MgZr2Rh in P4mm, no. 99, neutral Rh-site vacancy (V_Rh), 32-atom cell
functional: TPSS
density of states within about 0.4 eV of the Fermi level: 0.645 states/eV per atom

Au12AgIn3 in Amm2, no. 38, neutral Ag on the In site (Ag_In) (site 1 of 2), 32-atom cell
functional: hybrid DFT (HSE06)
density of states within about 0.4 eV of the Fermi level: 0.256 states/eV per atom

Ba3TaSn2O9 in P4/mmm, no. 123
functional: HSE12s
density of states within about 0.4 eV of the Fermi level: 0.067 states/eV per atom

MgTi4N5 in Immm
functional: hybrid DFT (HSE06)
density of states within about 0.4 eV of the Fermi level: 0.240 states/eV per atom

Hf3Si2 in P4/mbm, Pt substituting for Hf (4-fold site), 1 in 24
functional: DFT (r2SCAN)
density of states within about 0.4 eV of the Fermi level: 0.593 states/eV per atom

Ti3ZnN2 in P63/mmc, no. 194, neutral N-site vacancy (V_N), 48-atom cell
functional: DFT (PBEsol)
density of states within about 0.4 eV of the Fermi level: 0.542 states/eV per atom

ZrGe in Pnma, As substituting for Ge, 1 in 16
functional: hybrid DFT (HSE06)
density of states within about 0.4 eV of the Fermi level: 0.257 states/eV per atom

CaCu7O12 in Im-3, no. 204, neutral Cu-site vacancy (V_Cu) (6-fold site), 40-atom cell
functional: DFT-LDA
density of states within about 0.4 eV of the Fermi level: 0.693 states/eV per atom